DFT results

- Re substituting for Ti in amorphous TiSi, site-averaged: r²SCAN (remark: not checked against measurements; a learned potential made the glass; some hops differ from the host atom's; sites were chosen for an easy hop of the host's atom) binding energy to a neighbouring Ti vacancy (positive if they attract) -0.24 eV, activation energy of the vacancy hop relative to Ti's own (barrier difference less binding) 0.56 eV
- Be substituting for Ti in amorphous Ti₄₂Si₈N₅₀, site-averaged: r²SCAN (remark: not checked against measurements; a learned potential made the glass; only 2 sites gave a value; sites were chosen for an easy hop of the host's atom) binding energy to a neighbouring Ti vacancy (positive if they attract) -0.01 eV, barrier to hop into a neighbouring Ti vacancy 0.42 eV
- Ga on Ti's site in amorphous Ti38B25N37, mean over sites: r²SCAN (remark: not checked against measurements; a learned potential made the glass; sites were chosen for an easy hop of the host's atom) binding energy to a neighbouring Ti vacancy (positive if they attract) 0.06 eV
- Mg on Ti's site in amorphous TiSi, mean over sites: r²SCAN (remark: not checked against measurements; a learned potential made the glass; sites were chosen for an easy hop of the host's atom) binding energy to a neighbouring Ti vacancy (positive if they attract) 0.07 eV
- Bi on Ti's site in amorphous Ti38B25N37, mean over sites: r²SCAN (remark: not checked against measurements; a learned potential made the glass; some hops differ from the host atom's; only 2 sites gave a value; sites were chosen for an easy hop of the host's atom) binding energy to a neighbouring Ti vacancy (positive if they attract) 0.68 eV, activation energy of the vacancy hop relative to Ti's own (barrier difference less binding) -1.35 eV
- K substituting for Ti in amorphous TiB₂, site-averaged: PBEsol on r2SCAN geometries (remark: not checked against measurements; a learned potential made the glass; some hops differ from the host atom's; sites were chosen for an easy hop of the host's atom) binding energy to a neighbouring Ti vacancy (positive if they attract) 0.62 eV, activation energy of the vacancy hop relative to Ti's own (barrier difference less binding) -1.72 eV